Simulation summary

formula, space group, system, theory, "d(W–W) (most elongated W–W bond, tensile strain ε = 12.5%) [Å]", "d(W–W) (most elongated W–W bond, tensile strain ε = 15%) [Å]", "d(W–W) (most elongated W–W bond, tensile strain ε = 17.5%) [Å]"
W, Im-3m, "ordered alloy with Be on 1 of 16 W sites, neutral W15Be cell of symmetry Pm-3m, in tension along [100], other stresses relaxed", DFT (r2SCAN), 3.540, 3.587, 3.629